La2Rh3Ir2B4 (space group #69) by DFT-r2SCAN → unsigned quadrupole coupling constant (QCC) of Ir 330 MHz, highest zero-field quadrupole resonance frequency of the Ir nuclei 166 MHz
CaZn2Sb2 (space group #164), missing Sb atom (V_Sb) by DD-RSH-CAM (remark: further charges may be stable) → (-/+) CTL above the VBM 0.37 eV, (-/+) CTL below the CBM 0.21 eV, (2-/-) CTL above the VBM 0.38 eV, (2-/-) CTL below the CBM 0.20 eV, (3-/2-) CTL above the VBM 0.56 eV, (3-/2-) CTL below the CBM 0.02 eV
CdGa4As4Se (space group R3m) by DFT-r2SCAN → rms vibrational amplitude of cadmium along a single axis at T = 0 K 0.046 Å, rms vibrational amplitude of gallium along a single axis at T = 0 K 0.043 Å, rms vibrational amplitude of arsenic along a single axis at T = 0 K 0.041 Å, rms vibrational amplitude of selenium along a single axis at T = 0 K 0.044 Å
Y2Ru3Si (space group #166) by DFT-r2SCAN → antiferromagnetic ordering temperature 235 K, MFA critical temperature Tc 354 K, ΘCW 337 K
ordered CeOBr0.5Cl0.5 (space group #99) by r2SCAN+U shifted to the HSE06 gap → computed onset–gap separation (E_onset − E_gap) 0.53 eV, ideal solar cell efficiency η (thickness L = 0.5 μm, direct absorption) 0.4 %
Rb6RhF12 (space group P-1) by DFT-r2SCAN → computed band-gap energy 0.66 eV
Cr3PdN (space group #115), neutral missing Pd atom (V_Pd), palladium chemical potential at its upper limit by DFT-r2SCAN → formation energy before relaxation 2.35 eV
TlCrHfSe4 (space group #10) by r2SCAN with spin–orbit coupling → m_orb(Cr) for M ∥ b 0.005 μB, orbital magnetic moment of chromium with spins along [1 0 −0.78] 0.005 μB
Fe5Co6Ge (space group Immm) by r2SCAN with spin–orbit coupling → anisotropy constant K 0.14 MJ/m³, magnetocrystalline anisotropy energy 0.011 meV per magnetic atom, magnetic anisotropy field HK 0.16 T, hardness parameter κ 0.19, theoretical maximum energy product 257 kJ/m³
La4RhGe (space group P21/m) by DFT-r2SCAN → magnetic moment 0.00 μB per atom
HfRuRhSn (space group I-4m2) by DFT-r2SCAN → Hf 5d PDOS at EF (states/eV/Hf atom) 0.21, Ru 4d PDOS at EF (states/eV/Ru atom) 0.31, Rh 4d PDOS at EF (states/eV/Rh atom) 0.25, Sn 5s PDOS at EF (states/eV/Sn atom) 0.016, Sn 5p PDOS at EF (states/eV/Sn atom) 0.15
CsRb2Au3P2 (space group #166) by r2SCAN+rVV10 → main component Vzz of the EFG tensor at Au -56.8 ×10²¹ V/m², (Vxx − Vyy)/Vzz at the Au site 0.06, unsigned quadrupole coupling constant (QCC) of Au 751 MHz, highest zero-field quadrupole resonance frequency of the Au nuclei 376 MHz
Rb4U3S10 (space group Cmmm) by r2SCAN+rVV10 → average volume per atom 29.2 Å³ per atom
BaSbSe2F (space group P-1) by r2SCAN with spin–orbit coupling (remark: The undoped crystal's own electrons and holes change the coefficient by 10 μV/K or more up to 10¹⁸ per cm³ at 900 K, and the second set's often at heavier doping and lower temperature too. Those values hang on the gap, and on giving electrons and holes the same relaxation time. r2SCAN usually makes a gap too narrow. HSE06 gives these bands a gap of 1.77 eV) → relaxation-time-normalized conductivity at 900 K (undoped, third-highest principal value) 2.1e-05 ×10¹⁸ per Ω m s
BSeF (space group #160), T = 300 K by r2SCAN+rVV10 → v_median of heat carriers along the axis of smallest κ 2.1 km/s
Rb2MgCrF6 (space group #139) by DFT-HSE06 → computed band-gap energy 4.44 eV
Ba2Fe2O5 (space group #123) by r2SCAN with spin–orbit coupling → iron orbital moment m_orb for S ∥ c 0.020 μB, m_orb(Fe) for M ∥ a 0.020 μB
CsOsWO6 (space group Imma) by DFT-r2SCAN → unsigned quadrupole coupling constant (QCC) of Os 320 MHz, highest zero-field quadrupole resonance frequency of the Os nuclei 161 MHz
MgTiIr2 (space group P4/mmm) by DFT-r2SCAN → main component Vzz of the EFG tensor at Ir -6.47 ×10²¹ V/m²
8H-SiC, holes by r2SCAN with spin–orbit coupling → maximum power factor divided by relaxation time at 600 K 34 ×10¹⁰ W/(m K² s), maximum power factor divided by relaxation time at 900 K 60 ×10¹⁰ W/(m K² s)
I4/mmm Ba4As2O(101) on R-3m Sr3P2O8(0001) by r2SCAN+rVV10 with HSE06 band edges → Ev(Ba4As2O) - Ev(Sr3P2O8) 3.64 eV, Ec(Ba4As2O) - Ec(Sr3P2O8) -2.76 eV
Ti2PdCu2 (space group #129) by DFT-r2SCAN → number of interstitial electrons per formula unit 0.09
KGdTe2 (space group #166) by r2SCAN with spin–orbit coupling → anisotropy constant K 0.25 MJ/m³, magnetocrystalline anisotropy energy 0.22 meV per magnetic atom
Na2BaGdF8 (space group #119) by DFT-r2SCAN → Curie point Tc 75 K, MFA critical temperature Tc 87 K, ΘCW 87 K, energy span of the magnon dispersion 11 meV